Simulation summary

- In$_{2}$MnSnTe$_{4}$ [#121], biaxially strained by -1.6% in the (001) plane: GGA-PBEsol volume per atom 28.6 Å3/atom
- Zn6S5Te [Cm], +1% uniaxial strain along [100]: GGA-PBE volume per atom 21.7 Å3/atom
- ZrTi$_{2}$NiSi$_{4}$ [#6]: GGA-PBE mean density of states in a window of roughly ±0.2 eV centred on E$_{F}$ 0.574 states/eV per atom
- Sc$_{2}$TiSiO$_{7}$ [#8], biaxially strained by -2.4% in the (001) plane: PET-MAD-S 1.6 (machine-learned potential) elastic strain energy 10.72 meV atom⁻¹, average in-plane stress (tensile positive) -6.012 GPa
- ScGa$_{2}$BP$_{4}$ [#6]: GGA-PBE mean first-shell distance at the P site 2.300 Å
- Y$_{4}$InN$_{5}$ [#166]: GGA-PBE effective mass of electrons 0.32 m_0
- NbWTe4, 2D sheet: GGA-PBEsol vacuum work function 5.00 eV
- In8TeSSe6 [Cm], +1.6% biaxial strain in the (100) plane: r2SCAN+D3(BJ) calculated VBM–CBM gap 0.55 eV
- GeSi$_{7}$C$_{8}$ [#156]: SevenNet-l3i5 (machine-learned potential) lowest zone-center optical phonon frequency (negative if imaginary) 81.72 cm⁻¹
- NaCa$_{2}$LaTi$_{4}$O$_{12}$ [#111]: GGA-PBE (remark: without LO-TO splitting) highest Γ-point phonon frequency 800 cm⁻¹
- NbTi$_{3}$O$_{8}$ [#12], biaxially strained by +2.4% in the (001) plane: r²SCAN largest local spin magnetic moment μ$_{spin}$ 0.269 μ_B
- TaSiC$_{2}$ [#160]: rVV10 (remark: doubtful: it includes the strain energy of another functional's geometry) E$_{f}$ 0.09 eV per atom